Computed values

Ir replacing Al (IrAl) in AlN (aluminium nitride) (in its lowest form at each charge) was studied in HSE06 (remark: not checked against measurements), where its (0/+1) CTL above the VBM equals 2.29 eV, its pressure dependence of the (+1/0) level above EV, d(ET − EV)/dP equals 7 meV/GPa and its linear pressure coefficient of E_CBM − ε(+1/0) equals 36 meV/GPa.